Simulation summary

| crystal | space group | case | functional | remark | result |
|---|---|---|---|---|---|
| reaction Ni(CH2CHCH2)(Cp)* → Ni(Cp)* + CH2CHCH2* on Ni/Si-terminated NiSi(111) precovered with 5.2 Cl per nm² | - | 1.16 nm² of surface per periodic cell | harmonic transition-state theory on optB88-vdW//rev-vdW-DF2 | the same calculation in rev-vdW-DF2 missed its lab check on clean surfaces' barriers; the layer rearranges into a higher form than its reference, and a lower one may exist; the search may have missed a lower arrangement of the layer; may be too fast, as any rise to the separated fragments isn't counted | log10(k_f/s⁻¹) at 200 °C 2.2; log10(k_f/s⁻¹) at 300 °C 3.9; log10(k_f/s⁻¹) at 400 °C 5.0; decadic logarithm of the reactive sticking coefficient at 300 °C in the absence of blocking by the layer -6.0 |
| [Cr(C₃H₄N₂)₂(H₂O)₄]³⁺ dissolved in water | - | octahedral, quartet, ligand bound by 2 ring N, protonated at ring N ×2; ligand, in any protonation state: pyrazole | ωB97M-V/SMD//B3LYP-D4 with no outer waters | - | q_IAO(Cr) 1.53 e; mean intrinsic atomic orbital charge per pyrazole ligand 0.30 e; average IAO charge per water ligand 0.22 e; net atomic charge of the most positive H from IAO population analysis 0.457 e; spin density condensed to the chromium atom 2.96 |
| amorphous Ga-Zn oxide (Ga:Zn = 1:5) | - | Ga atom (neighbours O at 1.82, 1.83, 1.87 and 1.90 Å; nearest metal Zn at 2.83 Å; 4.61 Å from the defect) at an O vacancy holding one H (charge 0; as H on metal; the missing O was bonded to 4 Zn; nearest metals Zn at 1.9 Å, Zn at 1.9 Å, Zn at 2.2 Å, Zn at 2.7 Å and Zn at 2.9 Å) | HSE06 on r2SCAN geometries | a learned potential made the glass; it may ionize in a larger cell; this form is never the stable one in HSE06 | s-orbital spin population in the atom's PAW sphere 0.002 electrons; p-orbital spin population in the atom's PAW sphere 0.002 electrons; d-orbital spin population in the atom's PAW sphere 0.000 electrons |
| O_i near the a-HfO₂/a-InGaZnO₄ interface | - | a-HfO₂ side, 5.5 Å from interface 2, nearest neighbors 2 Hf and 1 O (q = +2), 3 Hf (q = -2) | HSE06 | one site in one model; a metastable level; the defect moves or rebonds away from this site; its depth differs with its charge; this method missed its lab check | E(+2/+1) − E_V, with E_V of amorphous InGaZnO₄ 1.50 eV; thermodynamic transition level (+2/+1), energy below the conduction band minimum of amorphous InGaZnO₄ 1.13 eV; E(+2/+1) − E_V, with E_V of amorphous HfO₂ 1.11 eV; thermodynamic transition level (+2/+1), energy below the conduction band minimum of amorphous HfO₂ 4.44 eV; E(+1/0) − E_V, with E_V of amorphous InGaZnO₄ 1.19 eV; thermodynamic transition level (+1/0), energy below the conduction band minimum of amorphous InGaZnO₄ 1.44 eV |
| 4H-CSi | - | (Sc_Si + Be_Si) complex, 4H polytype, charge -1, on the Si site with 4 C at 1.88 to 1.89 Å, atom: C with 1 Be at 1.77 Å, 2 Si at 1.87 to 1.88 Å and 1 Sc at 2.21 Å, 1.8 Å from the defect | r2SCAN | HSE06 may give another structure | QTAIM atomic charge of C in the ground state -2.17 e; C Bader charge variation ΔQ with respect to the perfect lattice 0.56 e |
| CH₃NC(CH)N adsorbed on Al/Cu-terminated θ-CuAl₂(101) | - | - | optB88-vdW//rev-vdW-DF2 | the same calculation in rev-vdW-DF2 missed its lab check | formation energy relative to CH₄(g), NH₃(g) and H₂(g) 2.56 eV |
| monoclinic HfO₂ | P2₁/c | Ag_Hf defect, charge +2, spin 1/2, about C1 symmetry, nucleus: Ag with 6 O at 1.95 to 2.10 Å, part of the defect, 2.84 Å from the atom with the most spin | PBEsol on HSE06 geometries | - | integrated spin magnetization in the atom's Voronoi volume -0.003 electrons |
| MgO | - | (Ti_Mg + F_O) complex, charge 0, spin 3/2, about Cs symmetry, nucleus: O with 5 Mg at 2.00 to 2.11 Å and 1 Ti at 2.22 Å, 2.22 Å from the atom with the most spin, mean of 2 alike | r2SCAN on HSE06 geometries | in a test radical the isotropic part was over 25% off the all-electron value | Fermi contact hyperfine coupling a_iso of ¹⁷O -10.5 MHz; anisotropic part b of the ¹⁷O hyperfine interaction (A∥ = a_iso + 2b) 1.58 MHz |
| silicon (100) surface in the 2×1 reconstruction with one hydrogen atom bonded to each dimer atom | - | C atom (in C7H10Ru; bonded to H, 2 C and Ru; one of 4 alike) of the adsorbed product of the step Si-H* + Ru(EtCp)(dmpd) → Si-Ru(EtCp)* + Hdmpd (dmpd = 2,4-dimethylpentadienyl), surface concentration Γ = 0.85 nm⁻² | PBEsol ΔSCF on r2SCAN+rVV10 geometries | not checked against measurements; the product may have lower forms | core-level C 1s binding-energy shift (relative to C bonded to H, 2 C and Ru in gaseous Ru(EtCp)(dmpd), C-C 1.43 Å, C-Ru 2.22 Å) -0.22 eV |
| adsorbate-free NiAl(110) | - | ordered monolayer of the phosphonic acid C18H39O3P (R-PO(OH)2 → RPO3H* + ½ H2, R = octadecyl), surface density 3.46 molecules per nm², 2 in each cell | r2SCAN+rVV10 on rev-vdW-DF2 geometries | this kind of calculation missed its lab check; such changes were mostly too negative | ΔWF upon coating -1.84 eV |
| bare hexagonal La₂O₃(0001) | - | etch step *La + *OH + HBr(g) → *La-Br + H2O(g) (HBr turning OH into H2O; once the site has reacted with 1 HBr), computational cell spanning 1.20 nm² in the surface plane | RPBE//r2SCAN+rVV10 | not checked against measurements | overall reaction energy (isolated reactants to isolated products) -0.57 eV |
| a-Al₂O₃ with F coverage of 7.2 nm⁻² | - | Cl atom (bonded to Al of the surface) of reacted SiHCl3 (split into Cl2HSi (on O) and Cl (on Al)), surface concentration Γ = 0.90 nm⁻² | r2SCAN ΔSCF on r2SCAN+rVV10 geometries | not checked against measurements; one small patch, and a learned potential made the glass; the surface is metastable, as it has a lower form; other products may be lower | Cl 2p3/2 core-electron binding energy shift (ΔCEBE) relative to Cl bound to Si in an isolated SiHCl₃ molecule -1.89 eV; Cl 2p3/2 BE shift, initial-state part (reference: Cl bonded to Si in gas-phase SiHCl₃) -1.20 eV; final-state relaxation contribution to the Cl 2p3/2 chemical shift from chlorine bonded to silicon in the free SiHCl₃ molecule -0.69 eV |